compound, space group, case, method, remark, result
the gas-phase dissociative ionization e⁻ + Cr(PF3)3 → Cr(PF3)2 + PF3⁺ + 2 e⁻, -, -, ωB97M-V//ωB97X-D3(BJ), not checked against measurements; a ground state's spin is unsure, thermodynamic threshold energy at 0 K 12.34 eV
gaseous Ni(tmeda)Cl, -, tmeda: tetramethylethylenediamine, ωB97M-V//ωB97X-D3(BJ), -, spin multiplicity of the ground state 2
reaction Ni(OH)(g) + e⁻ → Ni⁺(g) + OH⁻(g) + e⁻, -, -, B2GP-PLYP-D3(BJ)//ωB97X-D3(BJ), not checked against measurements; the double hybrid and the other functionals disagree; spin-contaminated; an electronic state is unsure, thermodynamic threshold energy at 0 K 8.46 eV
zinc-blende indium monophosphide, F4̄3m, "Au on the In site (Au(In)), neutral, 2 unpaired electrons", r2SCAN, sensitive to a small gap between the defect's levels, on-site force constant of Au along the softest direction 4.2 eV/Å²; on-site force constant of Au along the intermediate principal axis 4.2 eV/Å²; on-site force constant of Au along the stiffest direction 6.3 eV/Å²